DD-r2SCANH run on InPtZrLi (space group F-43m) finished: calculated band gap = 1.48 eV
LDA run on Al3MoY4 (space group I4/mmm) (remark: doubtful: it includes the strain energy of another functional's geometry) finished: formation energy = -0.23 eV per atom
v2-sregTM run on CuAuCa2P2 (space group P-6m2), -1% biaxial strain parallel to (10-10) finished: calculated band gap = 0.00 eV
HSE06 run on FrRbKH3 (space group C2/m) (remark: doubtful: it includes the strain energy of another functional's geometry) finished: energy of mixing from FrK2H3 and FrRb2H3 in the P-3m1 structure = 2.613 meV/atom
LDA run on HfCa2S4 (space group I4/mmm) finished: volume = 23.1 Å³ per atom
r²SCAN run on TaW2Ga (space group P4/mmm) finished: formation energy = 0.08 eV per atom
r²SCAN run on InGaYP3 (space group P63mc) finished: calculated smallest direct gap = 0.981 eV
PET-OMat-S (machine-learned potential) run on Sc7InN8 (space group Cmmm) finished: volume = 11.7 Å³ per atom
PBEsol+DMFT run on NiAgP (space group F-43m) finished: largest lasting moment of a d shell in the paramagnet = 0.122 μB, largest instantaneous moment of a d shell = 1.011 μB, mass enhancement of the quasiparticles = 1.419
PET-MAD-S 1.6 (machine-learned potential) run on Al7P2As3Sb2 (space group R3m) (remark: without LO-TO splitting) finished: highest zone-center phonon frequency = 435 cm⁻¹
HSE06 run on ordered Ge0.125Si0.875 (space group Cm), -1.6% biaxial strain parallel to (001) finished: lattice constant a = 12.61 Å, lattice constant b = 3.805 Å, lattice constant c = 6.748 Å, density = 2.799 g/cm³, mean distance to the nearest neighbour = 2.337 Å, shortest distance from Si to its first shell of neighbours = 2.328 Å
LDA run on TaSc4Mg3 (space group P4/mmm) finished: calculated band gap = 0.00 eV